Simulation summary

SevenNet-l3i5 (machine-learned potential) run on HfNb4N5 in Immm, at 4 GPa finished: volume = 11.0 Å³/atom
SevenNet-0 (machine-learned potential) run on AuAlS₂ in P6₃/mmc, #194 finished: volume = 20.1 Å³/atom
PBE run on MgCd₂Se₃ in P3m1, #156, P3m1 order with 17% unlike pairs finished: computed smallest valence-to-conduction band gap at the same k-point = 0.901 eV
PBEsol run on NaOH in R3m, #160 finished: total energy with respect to the P21/m structure = 42.58 meV atom⁻¹
PET-OMat-S (machine-learned potential) run on Hf₃WO₈ in P4̄m2, #115 finished: frequency of the lowest Γ-point optical mode (negative values denote imaginary frequencies) = 54.10 cm^-1
revPBE run on WMo₂ in Fmmm, #69 finished: D(E) averaged from about 0.2 eV below to about 0.2 eV above EF = 0.582 states/eV per atom, average vF = 7.022 10⁵ m/s
PBEsol run on CdCuCl4 in I-4 finished: computed band gap = 0.50 eV
PBEsol run on PdNiAg₂ in Pmmm, #47, spins alternating (010) planes (remark: doubtful: it includes the strain energy of another functional's geometry) finished: E − E(FM start) = 3.92 meV per Ni atom
LDA run on BaSrTi₂O₆ in Fm3̄m, #225 (remark: doubtful: it includes the strain energy of another functional's geometry) finished: formation energy = -3.50 eV per atom
PET-MAD-S 1.6 (machine-learned potential) run on In₃GaP₄ in Pmmm, #47, at 3 GPa finished: volume = 19.3 Å³/atom
rVV10 run on PdAuAg6 in P4/mmm, -3% uniaxial strain along [001] finished: computed band gap = 0.00 eV
PBEsol run on CdHgSe2 in P3m1, -4.5% biaxial strain in the (11-20) plane finished: volume = 27.6 Å³/atom
PBEsol run on Li₃Ag₃PAs in P3m1, #156, at 20 GPa finished: D(E) averaged from about 0.2 eV below to about 0.2 eV above EF = 0.085 states/eV per atom
mBJ run on GaAl₂Sb₃ in Imm2, #44 finished: harmonic average of the effective mass of holes over crystal directions = 0.193 m₀
SevenNet-l3i5 (machine-learned potential) run on SnTiO₂ in P6̄, #174 (remark: without LO-TO splitting) finished: highest Γ-point phonon frequency = 596 cm^-1
PET-MAD-S 1.6 (machine-learned potential) run on Al₂NP in R3m, #160 (remark: without LO-TO splitting) finished: highest Γ-point phonon frequency = 674 cm^-1
r2SCAN run on Li₅PS₄Cl₂ in Amm2, #38, -0.5% biaxial strain in the (001) plane finished: a = 7.128 Å, unit cell dimension b = 10.32 Å, unit-cell parameter c = 5.965 Å, density ρ = 2.005 g/cm³, mean distance to the closest neighbouring atom = 2.216 Å, shortest S–neighbor distance in the first coordination shell = 2.048 Å
TPSS run on T2-V₅B₂Si, -1% biaxial strain in the (001) plane finished: D(E) averaged from about 0.4 eV below to about 0.4 eV above EF = 0.459 states/eV per atom
PBEsol run on SrNiO2 in Cmcm, spins alternating (001) planes finished: D(E) averaged from about 0.4 eV below to about 0.4 eV above EF = 0.455 states/eV per atom, highest spin moment of any atom = 0.084 Bohr magnetons, E − E(FM start) = 13.71 meV per Ni atom
PBE+D3 run on RbAsF₆ in R3̄, #148, -1.6% uniaxial strain along [0001] (remark: doubtful: this method may have relaxed the cell to another structure than the given one) finished: computed band gap = 4.41 eV
MACE-MPA-0 (machine-learned potential) run on Ag₆Cu₆Sn₃Sb in Pmm2, #25, -1.5% biaxial strain in the (001) plane finished: strain energy per atom = 1.893 meV atom⁻¹, ⟨σ∥⟩ (tension positive) = -1.163 GPa
SevenNet-l3i5 (machine-learned potential) run on HgZnS₂ in P3m1, #156, -3% uniaxial strain along [11-20] (remark: without LO-TO splitting) finished: highest Γ-point phonon frequency = 313 cm^-1
PBE+D3(BJ) run on CdSn₃Zn₂O₆ in P4mm, #99 finished: volume = 15.6 Å³/atom
PBEsol run on Ag₃VO₄ in C2/c, #15, -0.75% biaxial strain in the (001) plane finished: frequency of the lowest Γ-point optical mode (negative values denote imaginary frequencies) = 41.95 cm^-1